DFT results

formula; system; theory; remark; stable charge state at the Ge VBM [e]; thermodynamically stable charge state for EF at the Ge CBM [e]
a Si vacancy near the interface of pseudomorphic Ge on Si(001); 3.4 Å into the Si from interface 1, at a site bonded to 4 Si; HISS; "one site in one model; shallow levels aren't counted; a nearby site is lower; a lower state of another sort isn't counted; the defect moves or rebonds away from this site"; -1; -2
Ge vacancy defect near the (001) Ge/Al2O3 interface; 7.6 Å into the Ge from interface 1, the upper (001) face of Ge against Al2O3, at a site bonded to 4 Ge; HISS; "one site in one model; shallow levels aren't counted; a nearby site is lower; a lower state of another sort isn't counted"; 0.00; -3